Calculated properties

[r²SCAN] CaPd₂InGa [P4/nmm]: 3d-projected local density of states at the Fermi level per eV per calcium atom = 0.34, 4d-projected local density of states at the Fermi level per eV per palladium atom = 0.25, 5s-projected local density of states at the Fermi level per eV per indium atom = 0.064, 5p-projected local density of states at the Fermi level per eV per indium atom = 0.56, 4s-projected local density of states at the Fermi level per eV per gallium atom = 0.082, 4p-projected local density of states at the Fermi level per eV per gallium atom = 0.53